* In_Si associated with H near the interface between SiO2 and Si(001), model 3, in the silicon, 3.4 Å away from interface 1: TASK (remark: one site in one model; a metastable level in HSE06; the passivant doesn't stay bonded at the defect; its rebonding leaves an atom further out short of a bond; its depth differs with its charge; the same calculation in HSE06 missed its lab check) defect level (-1/-2) above EV of silicon 0.94 eV
* V_O+F near the interface of the HfO2/SiO2/Si(001) stack (model 2), 0.0 Å deep in Si, interface 1, top SiO2/Si(001) interface: TASK (remark: one site in one model; a metastable level in HSE06; the same calculation in HSE06 missed its lab check) defect level (+1/0) above EV of silicon 0.88 eV
* oxygen vacancy near the Al2O3/Si(001) interface, 2.3 Å into amorphous Al2O3 from interface 2, the lower (001) face of Si against Al2O3, site bonded to 3 Al: TASK (remark: one site in one model; one charge is only metastable; includes a wider rearrangement of the stack; not converged with the cell's size; a lower structure may be missing; the same calculation in HSE06 missed its lab check) defect level (+2/+1) above EV of silicon 1.20 eV
* interstitial H near the interfaces of Hf0.5Zr0.5O2 over SiO2 on Si(001), in amorphous SiO2, 1.3 Å from interface 1 (SiO2 on the top Si(001) surface), bonded to 1 Si for q = +1 and 1 Si for q = -1: TASK (remark: one site in one model; its rebonding leaves an atom further out short of a bond; not converged with the cell's size; its depth differs with its charge; the same calculation in HSE06 missed its lab check) defect level (0/-1) above EV of silicon 0.34 eV
* S_Si + H near the Si3N4/Si(001) interface, in the silicon, 3.3 Å away from interface 1: TASK (remark: one site in one model; one charge is only metastable; the same calculation in HSE06 missed its lab check) defect level (+3/+2) above EV of silicon -0.05 eV, defect level (+3/+1) above EV of silicon -0.51 eV, defect level (+2/+1) above EV of silicon -0.98 eV